| Compound | Symmetry | System | Method | Result |
|---|---|---|---|---|
| Ru<sub>4</sub>Ag<sub>4</sub>O<sub>13</sub> | F-43m | - | r²SCAN | density 6.71 g/cm³; energy above the convex hull of competing phases 62 meV/atom; atomisation energy per atom 4.21 eV/atom; Fermi-level density of states 0.21 per eV per atom |
| Co<sub>3</sub>FeSi<sub>8</sub> | Pm-3m | - | r²SCAN | density 5.03 g/cm³; energy above the convex hull of competing phases 54 meV/atom; atomisation energy per atom 5.00 eV/atom; Fermi-level density of states 0.49 per eV per atom |
| Zn<sub>2</sub>CuNi<sub>5</sub>N | P4/mmm | - | r²SCAN | density 8.67 g/cm³; energy above the convex hull of competing phases -1 meV/atom; atomisation energy per atom 4.04 eV/atom; Fermi-level density of states 0.41 per eV per atom |
| Zr<sub>6</sub>ON<sub>6</sub> | P3m1 | - | r²SCAN | density 6.83 g/cm³; atomisation energy per atom 7.10 eV/atom; Fermi-level density of states 0.017 per eV per atom |
| Bi2Zn3S6 | I-43m | - | r²SCAN+rVV10 | density 4.80 g/cm³; energy above the convex hull of competing phases 83 meV/atom; atomisation energy per atom 3.24 eV/atom |
| CuLa<sub>2</sub>CsSe<sub>4</sub> | Cmcm | - | r²SCAN+rVV10 | density 5.48 g/cm³; energy above the convex hull of competing phases -13 meV/atom; atomisation energy per atom 4.86 eV/atom |
| Th3P4-type Th<sub>3</sub>As<sub>4</sub> | - | - | LDA | density 9.92 g/cm³; energy above the convex hull of competing phases -102 meV/atom |
| AlRu<sub>6</sub>Dy<sub>2</sub>Ca<sub>3</sub>NaSi<sub>5</sub> | P4mm | - | r²SCAN | density 5.62 g/cm³; energy above the convex hull of competing phases 41 meV/atom; Fermi-level density of states 0.48 per eV per atom |
| WTa | Cmmm | - | r²SCAN+rVV10 | density 18.20 g/cm³; energy above the convex hull of competing phases 45 meV/atom; atomisation energy per atom 8.43 eV/atom; Fermi-level density of states 0.75 per eV per atom |
| HgZn3 | P63/mmc | - | r²SCAN | density 9.56 g/cm³; energy above the convex hull of competing phases 88 meV/atom; atomisation energy per atom 1.13 eV/atom; Fermi-level density of states 0.23 per eV per atom |
| InAsS<sub>3</sub> | Cmc2<sub>1</sub> | - | vdW-DF-cx | density 4.41 g/cm³; energy above the convex hull of competing phases 0 meV/atom |
| ReW<sub>2</sub>Ba<sub>2</sub>CsO<sub>12</sub> | P-1 | - | r²SCAN | density 5.91 g/cm³; energy above the convex hull of competing phases 10 meV/atom; atomisation energy per atom 6.05 eV/atom |
| In2Ti2O7 | Fd-3m | - | PBEsol | density 5.93 g/cm³; energy above the convex hull of competing phases 122 meV/atom |
| WMoTe4 | Pmc21 | - | vdW-DF-cx | density 8.81 g/cm³; energy above the convex hull of competing phases 13 meV/atom |
| AgZr<sub>2</sub>H<sub>3</sub> | P4/mmm | - | r²SCAN | density 6.98 g/cm³; energy above the convex hull of competing phases 27 meV/atom; atomisation energy per atom 4.01 eV/atom; Fermi-level density of states 0.34 per eV per atom |
| BeSnP2 | P-4m2 | - | r²SCAN+rVV10 | density 3.95 g/cm³; atomisation energy per atom 3.89 eV/atom |
| Ba35MnO36 | P3m1 | - | r²SCAN0 | density 6.22 g/cm³; energy above the convex hull of competing phases 41 meV/atom |
| W<sub>8</sub>Ta | R-3 | - | r²SCAN | density 18.94 g/cm³; energy above the convex hull of competing phases 1 meV/atom; atomisation energy per atom 8.02 eV/atom; Fermi-level density of states 0.34 per eV per atom |
| AuPt<sub>7</sub>Ni<sub>24</sub>Ge<sub>30</sub>SiB | P1 | - | r²SCAN | density 9.62 g/cm³; energy above the convex hull of competing phases 39 meV/atom; atomisation energy per atom 4.68 eV/atom; Fermi-level density of states 0.30 per eV per atom |
| Ca2CuMoO6 | P21/c | - | r²SCAN+U | density 4.85 g/cm³; energy above the convex hull of competing phases 67 meV/atom |
| SnGe<sub>5</sub> | P-1 | - | r²SCAN+rVV10 | density 5.46 g/cm³; energy above the convex hull of competing phases 23 meV/atom; atomisation energy per atom 3.94 eV/atom |
| Hf<sub>2</sub>Te | C2/m | - | r²SCAN | density 10.18 g/cm³; energy above the convex hull of competing phases 26 meV/atom; atomisation energy per atom 5.55 eV/atom; Fermi-level density of states 0.59 per eV per atom |
| Hg<sub>2</sub>Ra<sub>9</sub>Se<sub>9</sub> | I4/mmm | - | r²SCAN+rVV10 | density 6.89 g/cm³; energy above the convex hull of competing phases 36 meV/atom; atomisation energy per atom 4.03 eV/atom |
| ScVGe | P-62m | no spin | r²SCAN | density 5.40 g/cm³; atomisation energy per atom 4.76 eV/atom; Fermi-level density of states 0.139 per eV per atom |